DFT results

formula  space group  system  theory  remark  result
Fe3PdSb4  P63/mmc  -  PBEsol  -  shear modulus 63 GPa; Young's modulus 162 GPa
NbMo2N3  Pmn21  compare: mixture  LDA  -  calculated band gap in LDA 0.00 eV
trigonal Mg2CrBi intermetallic  P-3m1  -  r2SCAN+rVV10  -  net magnetic moment 0.00 μB per atom
cubic scandium cobalt iridium silicide Sc6Co8Ir8Si7  Fm-3m  -  r2SCAN  the magnetic order is undecided  largest atomic moment 1.04 μB; magnetisation 0.20 T; size of the spin polarisation at Fermi level 14 %; lead of parallel spins over the best other order 0.0 meV per magnetic atom
tetragonal cobalt palladium fluoride CoPd2F6  P42/mnm  -  r2SCAN+U  -  calculated least direct gap 1.71 eV
rhombohedral GeSi2N4  R-3  -  r2SCAN  -  formation energy -0.91 eV per atom
monoclinic YMn2AlZr2N6  Cm  -  r2SCAN  -  formation energy -1.37 eV per atom
hexagonal La2Co4Al intermetallic  P-6m2  -  r2SCAN  the magnetic order is undecided  largest atomic moment 1.92 μB; magnetisation 0.00 T; size of the spin polarisation at Fermi level 0.00 %; lead of parallel spins over the best other order -1 meV per magnetic atom